compound & space group & functional & E$_{f}$ [eV per atom] \\
\hline
ScZrPd$_{6}$ & I4mm & DFT (r2SCAN) & -0.83 \\
TiPdPb & P-4 & DFT (r2SCAN) & -0.35 \\
MnPd$_{3}$O$_{8}$ & R-3m & hybrid DFT (HSE06) & -0.56 \\
Co$_{3}$AlO$_{6}$ & R3 & DFT (r2SCAN) & -1.71 \\
Ag$_{2}$BeSiTe$_{4}$ & I-4 & hybrid DFT (HSE06) & -0.26 \\
CsNbB$_{2}$O$_{6}$ & Pmn2$_{1}$ & DFT (r2SCAN) & -2.71 \\
PdCdAs & F-43m & DFT (r2SCAN) & -0.24 \\
BaAg3Au2 & P6/mmm & DFT (r2SCAN) & -0.35 \\
Na2ZnTiS4 & I-4 & DFT (r2SCAN) & -1.32 \\
Hf$_{4}$C$_{3}$N & Pm-3m & DFT (r2SCAN) & -1.36 \\
Be$_{12}$SiB$_{6}$ & Pmm2 & DFT (r2SCAN) & 0.03 \\
BaCaMgWN$_{4}$ & P-1 & DFT (r2SCAN) & -1.11 \\